r2SCAN run on Tb2ZnS4 (Pnma), (011) surface finished: specific surface energy = 0.71 J/m²
PBEsol run on caesium nitrate-I (Pa-3, No. 205) finished: crystallographic density Dx = 3.59 g/cm³, decomposition energy ΔEd (compound minus competing phases) = 24 meV atom⁻¹ [expt.: CsNO3 (hexagonal, P31): density = 3.69 g/cm³]
r2SCAN run on zinc-blende InAs (F-43m) finished: elastic shear modulus = 29 GPa, E-modulus = 74 GPa [expt.: shear modulus = 31.4 GPa (zincblende, isotropic polycrystal average), Young's modulus = 76 GPa (polycrystal)]
r2SCAN+rVV10 run on CuMgZnTe3 (C2/m), (010) surface (remark: perhaps lowered by a distortion) finished: specific surface energy = 0.46 J/m²
r2SCAN run on cubic Ti2IrBe (F-43m, No. 216) finished: calculated E_gap = 0.00 eV
r2SCANh run on rhombohedral HgHfO3 (R-3c, No. 167) finished: calculated lowest direct bandgap = 2.66 eV, crystallographic density Dx = 10.95 g/cm³, decomposition energy ΔEd (compound minus competing phases) = 71 meV atom⁻¹
HSE06 run on trigonal Sm6Ge3Se14 (P3, No. 143) (remark: 4f levels left out) finished: calculated E_gap = 1.71 eV
r2SCAN run on Zr2(CN2)N2 (Immm) finished: formation energy per atom = -1.26 eV/atom
HSEsol run on tetragonal Ge2SiO6 (P4_2/mnm, No. 136) finished: net spin moment = 0.00 μ_B/atom
r2SCANh run on tetragonal Ba23PdMo8O48 (P4/m, No. 83) finished: mean atomic volume = 16.3 A^3/atom
r2SCAN run on tetragonal CuPd6PtS8 (P-4, No. 81) finished: elastic shear modulus = 36 GPa, E-modulus = 99 GPa
r2SCANh run on monoclinic B37N35 (Pm, No. 6) finished: mean atomic volume = 9.4 A^3/atom
r2SCANh run on vysotskite (palladium monosulfide) (P4_2/m, No. 84) finished: calculated lowest direct bandgap = 0.88 eV, crystallographic density Dx = 6.66 g/cm³, decomposition energy ΔEd (compound minus competing phases) = -146 meV atom⁻¹ [expt.: band gap = 1.6 eV, density = 6.7 g/cm³ (300 K)]
PBEsol run on Sr2NiBi (Pnma) (remark: the magnetic order is undecided) finished: net spin moment = 0.07 μ_B/atom
r2SCAN run on orthorhombic Y7Rh2Te2 (Imm2, No. 44) finished: crystallographic density Dx = 6.04 g/cm³, decomposition energy ΔEd (compound minus competing phases) = -14 meV atom⁻¹, E_coh per atom = 4.99 eV/atom, density of states at the Fermi level = 0.66 per eV per atom
r2SCAN+rVV10 run on Ca6Mg2Sb2Te5 (R-3m), neutral Te vacancy finished: vacancy-induced change in total magnetic moment = 0.00 μ_B
r2SCAN run on trigonal NbZn2Al (P3m1, No. 156) finished: net spin moment = 0.00 μ_B/atom
an estimate of Ce³⁺'s light (r2SCAN+U ΔSCF and a learned potential's force constants, scaled to measurement) run on monoclinic ordered Cs1.5Rb1.5Sr2NbO6 (C2/m, No. 12) finished: estimated Ce³⁺ 5d→4f emission energy = 1.66 eV
r2SCAN run on tetragonal Ba5Pt2Ga2O5 (P4/nmm, No. 129) finished: mean atomic volume = 19.9 A^3/atom
HSE06 run on Cs2RbLuH6 (Fm-3m) finished: calculated E_gap = 3.96 eV
r2SCAN run on hexagonal CoV3N4 (P6_3/mmc, No. 194) finished: crystallographic density Dx = 6.54 g/cm³, decomposition energy ΔEd (compound minus competing phases) = 40 meV atom⁻¹, E_coh per atom = 5.72 eV/atom, density of states at the Fermi level = 0.18 per eV per atom
r2SCAN run on trigonal lithium zirconium nitride (Li2ZrN2) (P-3m1, No. 164) finished: crystallographic density Dx = 4.37 g/cm³, decomposition energy ΔEd (compound minus competing phases) = -114 meV atom⁻¹, E_coh per atom = 5.00 eV/atom
r2SCAN+rVV10 run on 1T-germanium disulphide finished: crystallographic density Dx = 3.82 g/cm³, decomposition energy ΔEd (compound minus competing phases) = 114 meV atom⁻¹, E_coh per atom = 3.69 eV/atom [expt.: GeS2 (phase not stated): density = 2.942 g/cm³, cohesive energy = 3.63 eV per atom (heats of formation)]
r2SCAN+rVV10 run on Hg(HF2)F·H2O (P21/m) finished: decomposition energy ΔEd (compound minus competing phases) = 37 meV atom⁻¹
r2SCAN run on monoclinic Mn2Fe6GeAs7 (Pm, No. 6) finished: elastic shear modulus = 66 GPa, E-modulus = 155 GPa
r2SCAN+rVV10 run on trigonal CsLi2Bi (P-3m1, No. 164) finished: net spin moment = 0.00 μ_B/atom
r2SCAN run on tetragonal Ir2GaGe2 (P-4c2, No. 116), (1 1 0) surface plane finished: specific surface energy = 0.96 J/m²
r2SCANh run on orthorhombic CaZnO2 (Pnma, No. 62) finished: net spin moment = 0.00 μ_B/atom
r2SCAN run on orthorhombic LuTh2SiC (Cmcm, No. 63) finished: elastic shear modulus = 44 GPa, E-modulus = 112 GPa
r2SCANh run on monoclinic CuMg23Cd7InO32 (Cm, No. 8) finished: calculated E_gap = 1.05 eV
r2SCAN+rVV10 run on tetragonal RhCuGa2 (P4_222, No. 93) finished: bulk modulus = 173 GPa
r2SCAN+U run on monoclinic iron monoxide (FeO) (C2/c, No. 15) finished: net spin moment = 0.00 μ_B/atom